Calculated properties

At the ωB97M-V//ωB97X-D3(BJ) level, the gas-phase dissociation GeFI⁻ → GeI + F⁻ (remark: not checked against measurements) shows a reaction energy for dissociation at 0 K of 3.34 eV.
According to ωB97M-V//ωB97X-D3(BJ), the gas-phase dissociation HfCl2(OEt)⁻ → HfCl(OEt) + Cl⁻ (remark: not checked against measurements; the spin-orbit correction may lower a closed shell slightly too much) has a reaction energy for dissociation at 0 K of 2.38 eV.
At the ωB97M-V//ωB97X-D3(BJ) level, the gas-phase dissociation AlMe(NiPr2)⁺ → AlMe⁺ + NiPr2 (remark: not checked against measurements) shows a reaction energy for dissociation at 0 K of 4.56 eV.
At the ωB97M-V//ωB97X-D3(BJ) level, the gas-phase dissociation AlCl2(NMe3)⁺ → AlCl(NMe3) + Cl⁺ (remark: not checked against measurements) shows a reaction energy for dissociation at 0 K of 10.95 eV.